First-principles data

Task: estimate the HSE06 result for the (F_O + V_O) complex in monoclinic ZrO₂ in P2₁/c, No. 14 (charge 0, spin 1/2, on the O site with 4 Zr at a mean 2.21 Å and the O site with 3 Zr at a mean 2.09 Å, about C1 symmetry, nucleus: Zr with 6 O at 2.04 to 2.31 Å, 3.33 Å from the atom with the most spin) (remark: hardly checked against measurements for such a metal; the orbital term is left out, and may be large; the isotropic part lacks core polarization).
Answer: ⁹¹Zr anisotropic hyperfine coupling constant b (A∥ = a + 2b) 3.00 MHz

Task: estimate the r2SCAN+rVV10 result for the band of the bend of H bonded to two Si (mixed with the bend of SiH bonded to two Si; the higher in wavenumber of 2 such; one mode per cell) at the reacting site after the step H* + H* → H2(g) (with both atoms from the first of two neighbouring top atoms that aren't dimerised (SiH-H and SiH-H); each site atom also has an outer H) on H-covered Si(001)-2×1 (2.4 nm² cell) (remark: not checked against measurements; this method's intensities are noisy on Si and Ge, and weak ones by twofold or more; the product may have lower forms).
Answer: infrared band strength per cell for out-of-plane polarisation 1.3 km/mol